{"compound": "InCl2⁻ + NC4H8 channel of dissociative attachment to InCl2(NC4H8) in the gas phase", "system": "ligand: pyrrolidino", "method": "PBE0-D3(BJ)//ωB97X-D3(BJ)", "remark": "not checked against measurements", "thermochemical threshold energy at 0 K [eV]": -1.07}